First-principles data

[DFT (r2SCAN)] amorphous indium gallium zinc oxide with an atomic ratio of In:Ga:Zn = 3:1:1, Zn atom (bonded to 4 O; 3.86 Å from the defect) at an O vacancy holding one H (charge +1; as H on metal; the missing O was bonded to 2 In and 2 Zn; nearest metals Zn at 1.9 Å, Zn at 1.9 Å, In at 2.1 Å, In at 2.5 Å and Zn at 3.7 Å) (remark: such values missed their lab check; a learned potential made the glass): quadrupole coupling C_Q of ⁶⁷Zn = 20.3 MHz, field-gradient asymmetry η = 0.57
[r2SCAN+rVV10] amorphous SiO2 with 4.1 OH per nm², etch step (*O)2SiF2 + H(g) → (*O)SiHF2 + *O• (H• breaking the Si-O back bond, from the Si side; once the site has reacted with 1 HF), at a site with one Si that starts bonded to F at 1.57, F at 1.58, O at 1.60 and O at 1.61 Å, whose 1.61 Å bond breaks, 1.45 nm² cell (remark: one patch of a glass that a learned potential made; one site of one small amorphous model; the surface is metastable, as it has a lower form): zero-point correction to the adsorption energy before reaction = 0.05 eV
[DFT (r2SCAN)] Ta4N5 [I4/m], Zn migration by the interstitial mechanism (remark: not checked against measurements): migration barrier (along [001]) = 4.93 eV, upper bound on the migration barrier (in all three dimensions) = 5.17 eV, solution energy at the highest saddle (against bulk Zn) = 7.19 eV
[hybrid DFT (HSE06)] near-interfacial O_i defect in an a-HfO₂/a-SiO₂ stack, on the a-SiO₂ side, 4.0 Å from interface 1, bonds: 2 O at charge +2, 3 Hf at charge -2 (remark: one site in one model; the defect moves or rebonds away from this site; its depth differs with its charge; this method missed its lab check; includes rebonding): vertical level above valence band of amorphous HfO2 (charge +1 to 0) = 4.28 eV, relaxation energy after the vertical transition (charge +1 to 0) = 3.16 eV, mass-weighted displacement ΔQ between the charge states (+1/0) = 15.6 amu^½ Å
[ωB97M-V//ωB97X-D3(BJ)] gas-phase dissociative ionization e⁻ + BMe2(dmp) → BMe(dmp) + CH3⁺ + 2 e⁻, dmp: 3-dimethylaminopropyl (remark: not checked against measurements): thermochemical threshold energy at 0 K = 13.88 eV
[hybrid DFT (HSE06)] 2H-AlN, cobalt replacing aluminum, charge 0, spin 2, about Cs symmetry, nucleus: Al with 4 N at 1.89 to 1.90 Å, 3.11 Å from the atom with the most spin, mean of 2 alike: net spin on the atom (in its Voronoi cell) = 0.011 electrons, net s spin on the atom (in its PAW sphere) = 0.002 electrons, net p spin on the atom (in its PAW sphere) = 0.003 electrons, net d spin on the atom (in its PAW sphere) = 0.003 electrons
[r2SCAN molecular dynamics] aminated monoclinic HfO2(001), with 3.8 bridging NH2 and 3.8 bridging OH per nm², then modified (NH2 replaced by Cl: 3.8 per nm²), recoil ejection of HfCl from the surface, HfCl (bridging ligands included) given a 14.53 eV kick normal to and out of the surface, 5 Hf-O and 1 Cl-Hf bonds to the surface, Hf lying 2.26 Å below the top atom, 1.06 nm² lateral cell, 0 K, one MD run (remark: may be off, as the trajectory didn't conserve energy well): gain in potential energy (at 173.23 fs) = 9.74 eV, gain in potential energy (at 228.42 fs) = 9.45 eV, gain in potential energy (at 277.06 fs) = 9.77 eV, gain in potential energy (at 323.53 fs) = 9.93 eV
[DFT (r2SCAN)] the bcc V(110) / hcp Ru(0001) junction, listed from the bottom up, strained by up to 2.5%, close-packed rows parallel (remark: this method missed its lab check; an idealized interface): work of adhesion (between the lower V and the upper Ru) = 5.58 J/m²
[hybrid DFT (HSE06)] C [#227], beryllium substitutional neighboring an aluminum substitutional, charge +1, spin 1, about C3v symmetry, nucleus: C with 4 C at 1.52 to 1.55 Å, 1.52 Å from the atom with the most spin, mean of 6 alike: isotropic ¹³C hyperfine coupling a = -2.88 MHz, axial ¹³C hyperfine coupling b (A∥ = a + 2b) = 1.90 MHz, net spin on the atom (in its Voronoi cell) = 0.021 electrons, net p spin on the atom (in its PAW sphere) = 0.012 electrons
[DFT (r2SCAN)] In-Zn-O in the amorphous phase (In:Zn at. ratio 1:1), O atom (bonded to 3 In and 1 Zn; 3.99 Å from the defect) at interstitial H (charge +1; as a hydroxyl; nearest metals Zn at 2.5 Å, In at 2.6 Å, In at 2.6 Å, In at 2.7 Å and In at 3.1 Å) (remark: not checked against measurements; a learned potential made the glass; includes a lasting rearrangement of the glass; without the cell's charged background, about 0.2 eV higher per unit of positive charge; with the core hole its sign may differ): initial-state O 1s binding-energy shift (relative to its element's mean in the defect-free film) = 0.14 eV, initial-state O 1s binding-energy shift (relative to the same atom without the defect) = -0.01 eV
[r2SCAN+rVV10] antiparallel bilayer of GaSe-type AlSe on ZrS2 with its upper layer shifted 5/12 of the cell's long diagonal from AbC CbbC stacking, sites lettered bottom to top, anions in capitals, strained to a common lattice, AbC AccA at 1/3 (remark: not checked against measurements): energy relative to AbC AccA stacking = 8.54 meV per unit cell, interlayer spacing between the facing atomic planes = 3.241 Å, electrostatic potential step (vacuum above minus below) = 84.4 mV
[BEEF-vdW on rescaled rev-vdW-DF2 geometries] a layer of atomic F on the Cu(100) surface, 10.2 F atoms/nm² (remark: the same calculation in rev-vdW-DF2 missed its lab check on pure metals): mean adsorption energy per F atom (F taken from gaseous HF minus ½ H2, negative if exothermic) = -0.16 eV